Calculated properties

Task: estimate the TASK result for an As dangling bond (backed by two Ga and one Al) with added NH2 near the interface of Al2O3 on As-terminated GaAs(001) (1.0 Å into the GaAs from interface 2, the lower As-terminated (001) face of GaAs against Al2O3) (remark: one site in one model; shallow levels aren't counted; a lower structure may be missing; the passivant also bonds to other atoms).
Answer: stable charge from the valence band maximum to the conduction band minimum of GaAs 0.00 e